First-principles data

Ag2CdSiTe4 (space group I-42m) was studied in r2SCAN, where its electronic permittivity equals 9.36.
Au2 Se4 Si1 Sr1 (space group #20) was studied in r2SCAN, where its electronic permittivity equals 7.55.
Within HSE06, on the structure from r²SCAN, gadolinium orthogallate (space group #62) is found to have an electronic permittivity of 4.17.
stannite Cu2ZnGeS4 (space group I-42m) was studied in r²SCANh, where its electronic permittivity equals 6.94, its lowest optical vibration at Γ equals 83 cm⁻¹ and its highest vibration at Γ, with the longitudinal shift equals 401 cm⁻¹. Measurements on Cu2ZnGeS4 (phase not stated) find an electronic permittivity of 6.3 (Sellmeier extrapolation to infinite wavelength, spectroscopic ellipsometry).